DFT results

Formula  Space group  System  Theory  Remark  Result
InAl3P4  P-43m  interstitial Zn, an ordered alloy  DFT (r2SCAN)  a lower state may be missing; the spin is unsure  unpaired electrons (charge +2) 0.0; unpaired electrons (charge +1) 1; unpaired electrons (charge 0) 0.0; local moment on the Zn atom (charge +1, in its PAW sphere) 0.13 μB
ordered Ga0.125Al0.875N  Cm  substitutional Ag on the Ga site, chemically ordered alloy  DFT (r2SCAN)  the spin is unsure  unpaired electrons (charge -1) 1; unpaired electrons (charge -2) 0.0